Crystal  Symmetry  Case  Method  Remark  Nearest-neighbour H–Sb distance, charge state +1 [angstrom]  off-center distance of the H dopant, charge state +1 [angstrom]  Nearest-neighbour H–Sb distance, charge state -1 [angstrom]  off-center distance of the H dopant, charge state -1 [angstrom]
rhombohedral Sb2Te3  R-3m  H on Te's site, on the 6c site with 3 Sb neighbours at a mean 3.00 Å  DD-RSH-CAM  this charge state isn't settled  1.75  1.23  1.73  1.41